Simulation summary

Q: What does ωB97M-V//ωB97X-D3(BJ) give for the vapor-phase conversion of Ni(CO)3 into NiH2(CO)3 via H2 oxidative addition (remark: this method missed its lab check on activation energies)?
A: The transition-state enthalpy at 298 K (relative to the separated reactants, singlet path, step 2 of 2) is 153.5 kJ/mol.

Task: estimate the PW6B95-D3(BJ)//ωB97X-D3(BJ) result for the gas-phase metathesis Ni(C3H5)(C5H5) + BH3 → NiH(C5H5) + BH2CH2CHCH2 (remark: not checked against measurements).
Answer: transition-state enthalpy at 298 K (relative to the separated reactants, singlet path, step 1 of 2) 11.5 kJ/mol

Q: What does PBE0-D3(BJ)//ωB97X-D3(BJ) give for the gas-phase ligand-exchange reaction WOF4 + Al(CH3)3 → WO(CH3)F3 + Al(CH3)2F (remark: not checked against measurements)?
A: The transition-state enthalpy at 298 K (relative to the separated reactants, singlet path, step 2 of 2) is -38.0 kJ/mol.

Task: estimate the PBE0-D3(BJ)//ωB97X-D3(BJ) (ωB97X-V for some structures) result for the gas-phase ligand-exchange reaction WF6 + BH3 → WHF5 + BH2F (remark: not checked against measurements).
Answer: transition-state enthalpy at 298 K (relative to the separated reactants, singlet path, step 2 of 2) 16.2 kJ/mol

Task: estimate the CCSD(T)//ωB97X-D3(BJ) result for the homogeneous gas reaction RhCl3 + CH3 → RhCl2 + CH3Cl (abstraction route) (remark: the same calculation in ωB97M-V missed its lab check on activation energies; a ground state's spin is unsure; its basis overbinds saddles with such heavy atoms, so the barrier is probably too low).
Answer: transition-state enthalpy at 298 K (relative to the separated reactants, doublet path, step 1 of 2) -78.8 kJ/mol

Task: estimate the PW6B95-D3(BJ)//ωB97X-D3(BJ) result for the bimolecular gas-phase addition step HCHO + MoO2I2 → Mo(HCOO)(OH)I2 (remark: not checked against measurements).
Answer: transition-state enthalpy at 298 K (relative to the separated reactants, singlet path, step 1 of 2) 73.2 kJ/mol

Q: What does PW6B95-D3(BJ)//ωB97X-D3(BJ) give for the gas-phase ligand exchange NbF5 + AlH3 → NbHF4 + AlH2F (remark: not checked against measurements)?
A: The transition-state enthalpy at 298 K (relative to the separated reactants, singlet path, step 2 of 2) is -93.2 kJ/mol.

Q: What does PW6B95-D3(BJ)//ωB97X-D3(BJ) give for the gas-phase silylation Rh(C2H4)2Cp + SiH4 → Rh(C2H4)2(SiH3) + CpH (remark: not checked against measurements; a lower saddle may exist)?
A: The transition-state enthalpy at 298 K (relative to the separated reactants, singlet path, step 1 of 2) is 131.6 kJ/mol.

Q: What does r²SCAN-D4//ωB97X-D3(BJ) give for the gas-phase ligand-exchange reaction MoOCl4 + Al(CH3)3 → MoO(CH3)Cl3 + Al(CH3)2Cl (remark: not checked against measurements)?
A: The transition-state enthalpy at 298 K (relative to the separated reactants, singlet path, step 1 of 2) is -40.2 kJ/mol.

Task: estimate the PW6B95-D3(BJ)//ωB97X-D3(BJ) result for the gas-phase oxidative addition MoCl4 + SiH4 → MoH(SiH3)Cl4 (remark: the same calculation in ωB97M-V missed its lab check on activation energies; part of the path wasn't followed, so the barrier may be higher).
Answer: transition-state enthalpy at 298 K (relative to the separated reactants, singlet path) 120.8 kJ/mol

Q: What does ωB97M-V//ωB97X-D3(BJ) give for the gas-phase silylation Pt(CH3)2(cod) + SiH4 → Pt(SiH3)(CH3)(cod) + CH4 (cod: 1,5-cyclooctadiene) (remark: not checked against measurements)?
A: The transition-state enthalpy at 298 K (relative to the separated reactants, singlet path, step 2 of 2) is 69.9 kJ/mol.

Q: What does PW6B95-D3(BJ)//ωB97X-D3(BJ) give for the gas-phase ligand exchange Ir(acac)(CO)2 + AlCl3 → IrCl(CO)2 + Al(acac)Cl2 (acac: acetylacetonate) (remark: not checked against measurements)?
A: The transition-state enthalpy at 298 K (relative to the separated reactants, singlet path, step 2 of 2) is -129.8 kJ/mol.

Q: What does PBE0-D3(BJ)//ωB97X-D3(BJ) give for the gas-phase ligand exchange Pt(acac)2 + Si2H6 → PtH(acac) + CH3C(O)CHC(CH3)OSiH2SiH3 (acac: acetylacetonate) (remark: not checked against measurements)?
A: The transition-state enthalpy at 298 K (relative to the separated reactants, singlet path, step 2 of 2) is 38.7 kJ/mol.

Q: What does ωB97M-V//ωB97X-D3(BJ) give for the gas-phase reaction Hf(MeCp)2(CH3)2 + HOSiH2OSiH2OH → Hf(OSiH2OSiH2OH)(MeCp)(CH3)2 + MeCpH (path: direct proton transfer from the second OH; second reactant: a molecular model of a pair of neighbouring silanols; surface modeled: silica; MeCpH: 1-methylcyclopentadiene) (remark: not checked against measurements; part of the path wasn't followed, so the barrier may be higher)?
A: The transition-state enthalpy at 298 K (relative to the separated reactants, singlet path, step 2 of 2) is 37.1 kJ/mol.

Task: estimate the r²SCAN-D4//ωB97X-D3(BJ) result for the gas-phase ligand exchange MoOF4 + Al(CH3)3 → MoO(CH3)F3 + Al(CH3)2F (remark: not checked against measurements).
Answer: transition-state enthalpy at 298 K (relative to the separated reactants, singlet path, step 2 of 2) -55.8 kJ/mol

Task: estimate the PBE0-D3(BJ)//ωB97X-D3(BJ) result for the vapor-phase conversion of RhCl(CO) into Rh(SiH2Cl)Cl2(CO) via SiH2Cl2 oxidative addition (remark: the same calculation in ωB97M-V missed its lab check on activation energies; a lower saddle may exist).
Answer: transition-state enthalpy at 298 K (relative to the separated reactants, singlet path, step 1 of 2) -27.2 kJ/mol